DFT results

Compound; System; Theory; Remark; Result
germanium-doped wurtzite GaN (12.5% of the cation sites) with 4.17% compensating cation vacancies; cell and ions relaxed to zero stress, one Ga₄₀Ge₆N₄₈ SQS cell, single ferroelectric domain; r2SCAN; not checked against measurements; "elastic modulus C11 335 GPa; elastic modulus C12 120 GPa; elastic modulus C13 86 GPa; elastic modulus C33 367 GPa; elastic modulus C44 92 GPa"
wurtzite GaN doped with 8.33% Nd on the cation sites; cell and ions relaxed to zero stress, one Ga₄₄Nd₄N₄₈ SQS cell, single ferroelectric domain; HSE06; not checked against measurements; "elastic modulus C11 316 GPa; elastic modulus C12 130 GPa; elastic modulus C13 105 GPa; elastic modulus C33 335 GPa; elastic modulus C44 86 GPa"
wurtzite AlN doped with 16.7% Y on the cation sites; (0001) monodomain film, in-plane biaxial strain -3%, a single quasi-random Al₄₀Y₈N₄₈ configuration; r2SCAN+rVV10; not checked against measurements; "elastic modulus C11 349 GPa; elastic modulus C12 169 GPa; elastic modulus C13 127 GPa; elastic modulus C33 352 GPa; elastic modulus C44 78 GPa"
wurtzite GaN with Mg on 25% of the cation sites and Ta on 12.5% of the cation sites; stress-free, one quasi-random Ga30Mg12Ta6N48 cell, single domain; r2SCAN; not checked against measurements; "elastic modulus C11 282 GPa; elastic modulus C12 119 GPa; elastic modulus C13 98 GPa; elastic modulus C33 260 GPa; elastic modulus C44 77 GPa"
wurtzite Al₀.₆₇Sc₀.₃₃N with substitutional Ca on 6.25% of cations, charge-compensated by N vacancies on 2.08% of the N sublattice; cell and ions relaxed to zero stress, one Al₂₉Sc₁₆Ca₃N₄₇ SQS cell, single ferroelectric domain; PBEsol; not checked against measurements; "elastic modulus C11 247 GPa; elastic modulus C12 133 GPa; elastic modulus C13 121 GPa; elastic modulus C33 179 GPa; elastic modulus C44 88 GPa"
Be/Sn co-substituted wurtzite AlN with cation-site fractions of 4.17% Be and 4.17% Sn; cell and ions relaxed to zero stress, one Al₄₄Be₂Sn₂N₄₈ SQS cell, single ferroelectric domain; HSE06; not checked against measurements; "elastic modulus C11 395 GPa; elastic modulus C12 137 GPa; elastic modulus C13 108 GPa; elastic modulus C33 373 GPa; elastic modulus C44 119 GPa"
ZrO₂:Zn (Pca2₁, 3.12% cation-site substitution, 1.56% of O sites vacant for charge balance); coherently strained (111) film, -2% biaxial, disorder represented by one Zr₃₁ZnO₆₃ quasirandom cell, single ferroelectric domain, 1-axis long, 3-axis parallel to the fluorite-referenced polarization; r2SCAN; not checked against measurements; "elastic modulus C11 380 GPa; elastic modulus C22 382 GPa; elastic modulus C33 375 GPa; elastic modulus C23 130 GPa; elastic modulus C13 121 GPa; elastic modulus C12 154 GPa"
Pca21-phase HfO₂ with tin on 6.25% of its cation sites and charge-uncompensated vacancies on 3.12% of its O sites; mechanically free, single Hf₃₀Sn₂O₆₂ SQS, monodomain, long axis as 1, polarization as 3, sign of P taken from the fluorite reference; LDA; not checked against measurements; "elastic modulus C11 378 GPa; elastic modulus C22 363 GPa; elastic modulus C33 363 GPa; elastic modulus C23 123 GPa; elastic modulus C13 113 GPa; elastic modulus C12 138 GPa"
wurtzite AlN with Er on 8.33% of the cation sites; stress-free, one quasi-random Al44Er4N48 cell, single domain; HSE06; not checked against measurements; "elastic modulus C11 361 GPa; elastic modulus C12 141 GPa; elastic modulus C13 117 GPa; elastic modulus C33 326 GPa; elastic modulus C44 111 GPa"
wurtzite AlN doped with 16.7% Sc on the cation sites; (0001) monodomain film, in-plane biaxial strain +3%, a single quasi-random Al₄₀Sc₈N₄₈ configuration; r2SCAN+rVV10; not checked against measurements; "elastic modulus C11 314 GPa; elastic modulus C12 117 GPa; elastic modulus C13 120 GPa; elastic modulus C33 205 GPa; elastic modulus C44 127 GPa"
wurtzite AlN with Mg on 8.33% of the cation sites and Hf on 8.33% of the cation sites; stress-free, one quasi-random Al40Mg4Hf4N48 cell, single domain; r2SCAN+rVV10; not checked against measurements; "elastic modulus C11 358 GPa; elastic modulus C12 142 GPa; elastic modulus C13 117 GPa; elastic modulus C33 305 GPa; elastic modulus C44 110 GPa"
wurtzite GaN doped with 16.7% La on the cation sites; (0001) monodomain film, in-plane biaxial strain +2%, a single quasi-random Ga₄₀La₈N₄₈ configuration; LDA; not checked against measurements; "elastic modulus C11 242 GPa; elastic modulus C12 107 GPa; elastic modulus C13 98 GPa; elastic modulus C33 269 GPa; elastic modulus C44 70 GPa"
polar orthorhombic (Pca21) HfO2 with Si on 6.25% of the cation sites; (111) film at 0% biaxial strain, one quasi-random Hf30Si2O64 cell, single domain, axis 1 the long one and 3 along the polarization as counted from fluorite; PBEsol; not checked against measurements; "elastic modulus C11 292 GPa; elastic modulus C22 371 GPa; elastic modulus C33 370 GPa; elastic modulus C23 132 GPa; elastic modulus C13 86 GPa; elastic modulus C12 121 GPa"
wurtzite GaN with Zn on 33.3% of the cation sites and Nb on 16.7% of the cation sites; stress-free, one quasi-random Ga24Zn16Nb8N48 cell, single domain; r2SCAN; not checked against measurements; "elastic modulus C11 276 GPa; elastic modulus C12 126 GPa; elastic modulus C13 100 GPa; elastic modulus C33 251 GPa; elastic modulus C44 68 GPa"
polar orthorhombic (Pca21) Hf₀.₅Zr₀.₅O₂ with Si on 9.38% of the cation sites; mechanically free, single Zr₁₅Hf₁₄Si₃O₆₄ SQS, monodomain, long axis as 1, polarization as 3, sign of P taken from the fluorite reference; r2SCAN+rVV10; not checked against measurements; "elastic modulus C11 291 GPa; elastic modulus C22 359 GPa; elastic modulus C33 357 GPa; elastic modulus C23 122 GPa; elastic modulus C13 93 GPa; elastic modulus C12 122 GPa"
Ca/Si co-substituted wurtzite GaN with cation-site fractions of 16.7% Ca and 16.7% Si; (0001) monodomain film, in-plane biaxial strain +2%, a single quasi-random Ga₃₂Ca₈Si₈N₄₈ configuration; r2SCAN; not checked against measurements; "elastic modulus C11 245 GPa; elastic modulus C12 95 GPa; elastic modulus C13 90 GPa; elastic modulus C33 260 GPa; elastic modulus C44 82 GPa"
wurtzite AlN with Hf on 6.25% of the cation sites and compensating vacancies on 2.08% of the cation sites; (0001) film at -3% biaxial strain, one quasi-random Al44Hf3N48 cell, single domain; r2SCAN+rVV10; not checked against measurements; "elastic modulus C11 420 GPa; elastic modulus C12 182 GPa; elastic modulus C13 116 GPa; elastic modulus C33 414 GPa; elastic modulus C44 95 GPa"
ZrO₂:La (Pca2₁, 6.25% cation-site substitution, 1.56% of O sites vacant for charge balance); coherently strained (111) film, +1% biaxial, disorder represented by one Zr₃₀La₂O₆₃ quasirandom cell, single ferroelectric domain, 1-axis long, 3-axis parallel to the fluorite-referenced polarization; r2SCAN; not checked against measurements; "elastic modulus C11 281 GPa; elastic modulus C22 343 GPa; elastic modulus C33 349 GPa; elastic modulus C23 113 GPa; elastic modulus C13 82 GPa; elastic modulus C12 103 GPa"
polar orthorhombic (Pca21) Hf₀.₅Zr₀.₅O₂ with Ti on 6.25% of the cation sites; coherently strained (001) film, -2% biaxial, disorder represented by one Hf₁₅Zr₁₅Ti₂O₆₄ quasirandom cell, single ferroelectric domain, 1-axis long, 3-axis parallel to the fluorite-referenced polarization; r2SCAN+rVV10; not checked against measurements; "elastic modulus C11 457 GPa; elastic modulus C22 407 GPa; elastic modulus C33 417 GPa; elastic modulus C23 150 GPa; elastic modulus C13 136 GPa; elastic modulus C12 197 GPa"
wurtzite GaN with Li on 12.5% of the cation sites and P on 12.5% of the cation sites; stress-free, one quasi-random Ga36Li6P6N48 cell, single domain; r2SCAN+rVV10; not checked against measurements; "elastic modulus C11 290 GPa; elastic modulus C12 107 GPa; elastic modulus C13 81 GPa; elastic modulus C33 305 GPa; elastic modulus C44 81 GPa"
polar orthorhombic (Pca21) Hf0.5Zr0.5O2 with Mg on 6.25% of the cation sites and compensating vacancies on 3.12% of the O sites; (111) film at 0% biaxial strain, one quasi-random Hf15Zr15Mg2O62 cell, single domain, axis 1 the long one and 3 along the polarization as counted from fluorite; PBEsol; not checked against measurements; "elastic modulus C11 338 GPa; elastic modulus C22 367 GPa; elastic modulus C33 375 GPa; elastic modulus C23 127 GPa; elastic modulus C13 108 GPa; elastic modulus C12 136 GPa"
Mg/Si co-substituted wurtzite AlN with cation-site fractions of 16.7% Mg and 16.7% Si; (0001) monodomain film, in-plane biaxial strain +1%, a single quasi-random Al₃₂Mg₈Si₈N₄₈ configuration; PBEsol; not checked against measurements; "elastic modulus C11 331 GPa; elastic modulus C12 115 GPa; elastic modulus C13 103 GPa; elastic modulus C33 294 GPa; elastic modulus C44 107 GPa"
polar orthorhombic (Pca21) HfO2 with Si on 12.5% of the cation sites, with the dopants filling adjacent cation planes in turn, normal to the polar phase's a axis; stress-free, Hf28Si4O64 cell, single domain, axis 1 the long one and 3 along the polarization as counted from fluorite; r2SCAN+rVV10; not checked against measurements; "elastic modulus C11 366 GPa; elastic modulus C22 391 GPa; elastic modulus C33 393 GPa; elastic modulus C23 143 GPa; elastic modulus C13 114 GPa; elastic modulus C12 148 GPa"
Hf₀.₅Zr₀.₅O₂:Co (Pca2₁, 9.38% cation-site substitution, 4.69% of O sites vacant for charge balance); mechanically free, single Zr₁₅Hf₁₄Co₃O₆₁ SQS, monodomain, long axis as 1, polarization as 3, sign of P taken from the fluorite reference; HSE06; not checked against measurements; "elastic modulus C11 308 GPa; elastic modulus C22 374 GPa; elastic modulus C33 375 GPa; elastic modulus C23 125 GPa; elastic modulus C13 100 GPa; elastic modulus C12 126 GPa"
wurtzite AlN with Sc on 25% of the cation sites, with the dopants confined to every second basal plane; stress-free, Al36Sc12N48 cell, single domain; r2SCAN+rVV10; -; "elastic modulus C11 332 GPa; elastic modulus C12 139 GPa; elastic modulus C13 127 GPa; elastic modulus C33 271 GPa; elastic modulus C44 96 GPa"
wurtzite AlN doped with 16.7% B on the cation sites; (0001) monodomain film, in-plane biaxial strain -1%, a single quasi-random Al₄₀B₈N₄₈ configuration; r2SCAN; not checked against measurements; "elastic modulus C11 461 GPa; elastic modulus C12 162 GPa; elastic modulus C13 121 GPa; elastic modulus C33 406 GPa; elastic modulus C44 131 GPa"
Mg/Zr co-substituted wurtzite-type AlN with cation fractions x_Mg = 25% and x_Zr = 25% and the dopants successively filling adjacent cation planes normal to [0001]; Al₂₄Mg₁₂Zr₁₂N₄₈ periodic cell, no epitaxial constraint, relaxed lattice, free of domain walls; PBEsol; not checked against measurements; "elastic modulus C11 254 GPa; elastic modulus C12 108 GPa; elastic modulus C13 116 GPa; elastic modulus C33 215 GPa; elastic modulus C44 56 GPa"
Hf₀.₅Zr₀.₅O₂ (polar orthorhombic, No. 29) doped with La on 6.25% of cation sites and F on 3.12% of anion sites; mechanically free, single Hf₁₅Zr₁₅La₂O₆₂F₂ SQS, monodomain, long axis as 1, polarization as 3, sign of P taken from the fluorite reference; LDA; not checked against measurements; "elastic modulus C11 377 GPa; elastic modulus C22 388 GPa; elastic modulus C33 373 GPa; elastic modulus C23 141 GPa; elastic modulus C13 128 GPa; elastic modulus C12 161 GPa"
HfO₂:Pr (Pca2₁, 12.5% cation-site substitution, 3.12% of O sites vacant for charge balance); mechanically free, single Hf₂₈Pr₄O₆₂ SQS, monodomain, long axis as 1, polarization as 3, sign of P taken from the fluorite reference; PBEsol; "not checked against measurements; the polar phase is strongly distorted"; "elastic modulus C11 298 GPa; elastic modulus C22 383 GPa; elastic modulus C33 371 GPa; elastic modulus C23 134 GPa; elastic modulus C13 93 GPa; elastic modulus C12 124 GPa"
hafnium-doped wurtzite Al₀.₇₅Sc₀.₂₅N (6.25% of the cation sites) with 2.08% compensating cation vacancies; (0001) monodomain film, in-plane biaxial strain +2%, a single quasi-random Al₃₂Sc₁₂Hf₃N₄₈ configuration; PBEsol; not checked against measurements; "elastic modulus C11 275 GPa; elastic modulus C12 140 GPa; elastic modulus C13 128 GPa; elastic modulus C33 125 GPa; elastic modulus C44 115 GPa"
Sr/Ge co-substituted wurtzite GaN with cation-site fractions of 8.33% Sr and 8.33% Ge; cell and ions relaxed to zero stress, one Ga₄₀Sr₄Ge₄N₄₈ SQS cell, single ferroelectric domain; r2SCAN; not checked against measurements; "elastic modulus C11 298 GPa; elastic modulus C12 118 GPa; elastic modulus C13 97 GPa; elastic modulus C33 321 GPa; elastic modulus C44 80 GPa"
Hf₀.₅Zr₀.₅O₂:Mg (Pca2₁, 3.12% cation-site substitution, 1.56% of O sites vacant for charge balance); coherently strained (001) film, +3% biaxial, disorder represented by one Zr₁₆Hf₁₅MgO₆₃ quasirandom cell, single ferroelectric domain, 1-axis long, 3-axis parallel to the fluorite-referenced polarization; PBEsol; not checked against measurements; "elastic modulus C11 155 GPa; elastic modulus C22 322 GPa; elastic modulus C33 320 GPa; elastic modulus C23 94 GPa; elastic modulus C13 45 GPa; elastic modulus C12 27 GPa"